First-principles data

## ScZn$_2$ in P6/mmm
PBEsol results
electronic density of states near the Fermi level (within about 0.4 eV): 0.686 states/eV per atom
G$_{VRH}$: 56.99 GPa
Young's modulus E in the Hill approximation: 140.3 GPa
stiffness matrix element C11: 193.7 GPa
stiffness matrix element C12: 49.45 GPa
stiffness matrix element C13: 52.53 GPa

## Sn$_3$P$_4$ in P$\bar{4}$3m
HSE06 results
theoretical direct band gap: 1.539 eV

## Hf$_2$PdPt$_3$Au$_2$ in C222
r2SCAN results
mean Pt–neighbor distance (12 nearest neighbors): 2.865 Å

## ScInGa2N4 in I-4, on the lattice of YInGa2N4
PBEsol results
lowest Γ-point phonon frequency excluding acoustic modes (imaginary reported as negative): 151.7 cm-1
average high-frequency dielectric constant: 6.989
zero-frequency electronic refractive index (directional average): 2.644
double refraction (n$_e$ − n$_o$): -0.053

## NbRuIr in P6$_3$/mmc
PBEsol results
formation energy per atom: -0.32 eV/atom

## YCuOS in R-3m
PBEsol results
theoretical direct band gap: 1.766 eV

## Na$_2$Mg$_2$PSb in P4mm
PBEsol results
remark: doubtful
static dielectric constant ε$_0$: 19.1

## NiSiGe in F-43m
LAK results
average volume per atom: 14.6 Å³ per atom